3C-silicon carbide in F-43m, Pd atom occupying a C lattice site
functional: r2SCAN with HSE06 band edges
remark: such peaks were too low in GaN
PL peak position for radiative hole capture by the +1 charge state: 1.16 eV

HZO in P2₁, Y atom occupying a Hf lattice site, an ordered alloy
functional: r2SCAN with HSE06 band edges + a polaron self-interaction correction
remark: a charge may not be stable; such peaks were too low in GaN; this method missed its lab check on levels
peak emission energy Eem for electron capture at charge 0 (if radiative): 3.76 eV

polar orthorhombic zirconia, Cu interstitial defect
functional: r2SCAN with HSE06 band edges
remark: a lower state may be missing; the carriers may be the host's own; such peaks were too low in GaN
peak emission energy Eem for electron capture at charge +2 (if radiative): 2.36 eV